Computed values

Experimentally, SiC (F-43m) has a formation enthalpy of -65.27 kJ/mol (β, 298.15 K).
Q: What does B3LYP give for zinc-blende carborundum?
A: The formation energy is -0.21 eV atom⁻¹.

When OsO4 (C2/c) is measured, the formation enthalpy is -386 kJ/mol (298 K).
Task: estimate the BLYP result for OsO4 in C2/c (remark: it relaxed far from the starting structure).
Answer: formation energy -1.19 eV atom⁻¹